Computed values

## m-HfO$_{2}$, Ti atom occupying a Hf lattice site, total magnetic moment 1 μB for q = -1 and 2 μB for q = -2
DD-r²SCAN results
trap level E$_{t}$ − E$_{v}$ (2-/-): 5.67 eV
trap depth E$_{c}$ − E$_{t}$ (2-/-): 0.91 eV

## cuprite Cu$_{2}$O, interstitial Li atom
HSE06 results
remark: a lower state may be missing; spin-orbit coupling matters here, and is left out; a less sure level; may be too deep; the carriers may be the host's own; this method missed its lab check
trap level E$_{t}$ − E$_{v}$ (0/+): 1.66 eV
trap depth E$_{c}$ − E$_{t}$ (0/+): 0.37 eV

## interstitial H inside the layer of free-standing monolayer InSe
r²SCAN+rVV10 results
remark: one charge is never the lowest in HSE06 (negative U); such values missed their lab check
trap level E$_{t}$ − E$_{v}$ (0/+): 1.47 eV
trap depth E$_{c}$ − E$_{t}$ (0/+): 0.60 eV
Fermi-level position of the +1/0 charge-state transition, with the vacuum level as zero: -4.80 eV
trap level E$_{t}$ − E$_{v}$ (-/0): 1.17 eV
trap depth E$_{c}$ − E$_{t}$ (-/0): 0.90 eV
Fermi-level position of the 0/-1 charge-state transition, with the vacuum level as zero: -5.10 eV

## 4H-SiC, Zn atom occupying a C lattice site, Wyckoff 2b site, 4-fold coordinated by Si, mean neighbour distance 1.88 Å
r²SCAN with HSE06 band edges results
remark: a charge may not be stable; the host's gap may be too narrow
trap level E$_{t}$ − E$_{v}$ (2-/-): 2.88 eV
trap depth E$_{c}$ − E$_{t}$ (2-/-): 0.26 eV